Simulation summary

Compound & System & Method & Remark & Result \\
\hline
reaction cyclo[C(CCH)CCHCHCHCH]* → cyclo[C(C)CCHCHCHCH]* + CH* on Mo(110) precovered with 10.7 O per nm² & slab cell with a surface area of 1.12 nm² & r2SCAN+rVV10//rev-vdW-DF2 & the same calculation in rev-vdW-DF2 missed its lab check on clean surfaces' barriers; the layer rearranges into a higher form than its reference, and a lower one may exist; the layer has a lower arrangement that the search missed; the barrier may be too high, as the path starts above the reactants' lowest state & intrinsic activation energy of the surface step, from the adsorbed reactant 1.46 eV \\
reaction Ru(C2H5)Cp(CO)2* → Ru(C2H5)Cp(CO)* + CO* on Ru(0001) precovered with 1.3 (Cp) per nm² & slab cell with a surface area of 1.59 nm² & r2SCAN+rVV10//rev-vdW-DF2 & the same calculation in rev-vdW-DF2 missed its lab check on clean surfaces' barriers & intrinsic activation energy of the surface step, from the adsorbed reactant 0.08 eV; TS energy vs. gas-phase reactant -3.15 eV; change in transition-state energy from the clean surface, with both energies relative to the gas 0.02 eV \\